DFT results

Q: What does r²SCAN give for C3 Ge1 Si3 Sn3 [Cm]?
A: The density of states within about 0.4 eV of the Fermi level is 0.155 states/eV per atom and the highest zone-centre vibration of the computed cell is 764.4 cm⁻¹.

Q: What does GGA-PBEsol give for HgBe3S2Te2 [Cm]?
A: The density of states within about 0.4 eV of the Fermi level is 0.171 states/eV per atom and the highest zone-centre vibration of the computed cell is 673.4 cm⁻¹.

Q: What does r²SCAN give for C5 N1 Ti3 V3 [P4/mmm]?
A: The density of states within about 0.4 eV of the Fermi level is 0.455 states/eV per atom.

Task: estimate the HSE result for Nb3W3Mo3MnFe2 [Imm2].
Answer: density of states within about 0.4 eV of the Fermi level 0.583 states/eV per atom, spin polarisation near the Fermi level 11.79 % and largest spin moment on one atom 3.612 μB

Q: What does GGA-PBEsol give for In1 Mg1 O1 Y2 [P4/mmm]?
A: The density of states within about 0.4 eV of the Fermi level is 0.543 states/eV per atom and the highest zone-centre vibration of the computed cell is 373.9 cm⁻¹.

Task: estimate the rev-vdW-DF2 result for Cu2 Ti1 [Cmcm].
Answer: density of states within about 0.4 eV of the Fermi level 0.616 states/eV per atom

Task: estimate the optB88-vdW result for Cu6 In1 Rh3 Sn2 [C2/m].
Answer: density of states within about 0.4 eV of the Fermi level 0.375 states/eV per atom

Q: What does optPBE-vdW give for TaNb2S6 [Cm]?
A: The density of states within about 0.4 eV of the Fermi level is 0.698 states/eV per atom, the highest zone-centre vibration of the computed cell is 378.6 cm⁻¹ and the energy of mixing from TaS2 and NbS2 in the R3m structure is -1.124 meV/atom.